{"formula": "thermal ALD cycle IrCl(CO)3 / purge / (CH3)2NNH2 / purge for Ir on Ir(111)", "case": "doses: 10 Pa for 2 s then 100 Pa for 10 s, with 5 s purges", "xc": "a mean-field microkinetic model on r2SCAN+rVV10//rev-vdW-DF2 (worse than guessing on published processes)", "remark": "this model missed its lab check; the model has no sink for the precursor's carbon, so any that stays limits growth; unlimited, CVD-like growth from an endless supply of gas, with solid C favoured", "net Ir growth per cycle (300 °C) [atoms/nm²]": 8.2, "net Ir growth per cycle (400 °C) [atoms/nm²]": 160}